Calculated properties

Sc₂InYN₄ (R3̄m); PET-OMAD-S (machine-learned potential); ΔEf -1.4 eV atom⁻¹
Ba₂SeH₂ (I4/mmm); BEEF-vdW; ΔEf -1.1 eV atom⁻¹